DFT results

## tetragonal rutile tin dioxide, Nb$_{\mathrm{Sn}}$–Al$_{\mathrm{Sn}}$ center, most stable geometry for each charge state
HSEsol results
remark: not checked against measurements
relaxation volume (charge +1, Fermi level at the valence band top): -8.7 Å³
relaxation volume (charge +1, Fermi level at the conduction band bottom): -0.1 Å³

## SiH$_3$N(CH$_3$)$_2$* splitting into N(CH$_3$)$_2$* and SiH$_3$* on the (112) facet of tetragonal WSi$_2$, Si-terminated, with 8.0 Cl per nm² preadsorbed, slab area 1.24 × 10⁻¹⁴ cm² per cell
rev-vdW-DF2 results
remark: the layer has a lower arrangement that the search missed; the surface itself rearranges; the layer rearranges into a lower form than its reference; may include a further rebuilding of the surface
N-Si distance in the transition state (breaking bond): 2.75 Å
magnitude of the transition state's imaginary frequency (rigid slab): 79 cm-1
net Bader charge on the adsorbate in the transition state: -0.38 e
zero-point correction to the forward barrier: 0.05 eV

## surface reaction Mo(CH$_2$CHCH$_2$)$_3$(CH$_2$CHCH)_ads → Mo(CH$_2$CHCH$_2$)$_3$_ads + CH$_2$CHCH_ads on Mo(110) with an O precoverage of 9.1 × 10¹⁴ atoms/cm², slab area 1.75 × 10⁻¹⁴ cm² per cell
harmonic transition-state theory on RPBE//rev-vdW-DF2 results
log10 of the forward rate constant in s⁻¹ (200 °C): 8.7
log10 of the forward rate constant in s⁻¹ (300 °C): 9.6
log10 of the forward rate constant in s⁻¹ (400 °C): 10.2
log10 of the backward rate constant in s⁻¹ (300 °C, per site at unit coverages): 2.6

## the aqueous cleavage of the Si-P bond of Si(OH)3-PH2 (a cluster model of phosphorus-doped silicon) by F⁻, 3 further explicit waters, etchant at 1 mol/L, associative path
ωB97M-V/SMD//B3LYP-D4 results
remark: this method missed its lab check
Gibbs energy of the product complex relative to the separated reactants (25 °C): -52.9 kJ/mol

## niobium monocarbide (Fm-3m), beryllium diffusion via vacancies, C-site substitutional–vacancy pair, vacancy also on the C site
RPBE on r2SCAN geometries results
remark: not checked against measurements; the ideal crystal is unstable in this method; sensitive to the numerical settings; activation energies built on it missed their lab check
migration barrier (in all three dimensions): 2.15 eV
top of the highest hop in which the guest moves (above the lowest guest-vacancy pair): 2.04 eV

## neutral Al–N bond hydrolysis in Al(OH)$_2$(H$_2$O)–NHAl(OH)$_2$(H$_2$O) (AlN cluster model) in water, +3 explicit H2O, pure H2O, hydrolysis
B3LYP-D4/C-PCM results
remark: this method missed its lab check; the metal has fewer neighbors than in many solids, so may react far more easily than its film; the metal may hold too few waters; ωB97M-V's barriers on metals are below measured ones; forms with a further bridge, which can be much lower, were left out
Gibbs energy rise at 25 °C (between the two points that set ωB97M-V's barrier): 50.8 kJ/mol

## reaction Ir(CH2CHCH2)(CO)3(g) + 7/2 H2(g) → Ir(s) + 3 CO(g) + 3 CH4(g)
RPBE//rev-vdW-DF2 results
remark: this method missed its lab check, putting depositions too far uphill
electronic reaction energy: -1.77 eV
reaction free energy with each gas at 1 bar (200 °C): -2.58 eV
reaction free energy with each gas at 1 bar (300 °C): -2.82 eV
reaction free energy with each gas at 1 bar (400 °C): -3.04 eV

## amorphous In-Zn-O with In:Zn = 2:1, O atom (bonded to 3 In and 1 Zn; 2.81 Å from the defect) at interstitial H (charge -1; as a hydroxyl; nearest metals Zn at 2.4 Å, In at 2.5 Å, Zn at 2.8 Å, Zn at 2.8 Å and Zn at 2.9 Å)
r²SCAN results
remark: such values missed their lab check; a learned potential made the glass; it may ionize in a larger cell; metals trap two of the electrons, and in HSE06 such forms are almost never as stable as charge +1; includes a lasting rearrangement of the glass; the sign means little, as η is near 1
quadrupole coupling C_Q of ¹⁷O: 1.78 MHz
field-gradient asymmetry η: 0.98